DFT results

TaN (P-62m), Ru migration by the vacancy mechanism, on Ta's site, paired with a vacancy of Ta, rich limits set by the pure elements or spontaneous vacancies, ignoring other compounds
functional: PBEsol on r²SCAN geometries
remark: the same calculation in r2SCAN missed its lab check; may not be converged with the cell's size; diffusion in real samples may be far faster
Q with thermal equilibrium vacancies (Ta-rich limit): 6.57 eV
Q with thermal equilibrium vacancies (N-rich limit): 3.88 eV

hafnium diboride (P6/mmm, No. 191), vacancy-mediated migration of Mn, substitutional on the Hf site, paired with a Hf vacancy, chemical potentials limited by the elemental phases or spontaneous vacancy formation, competing compounds neglected
functional: RPBE on r²SCAN geometries
remark: the same calculation in r2SCAN missed its lab check; may not be converged with the cell's size; diffusion in real samples may be far faster
Q with thermal equilibrium vacancies (Hf-rich limit): 9.49 eV
Q with thermal equilibrium vacancies (B-rich limit): 6.55 eV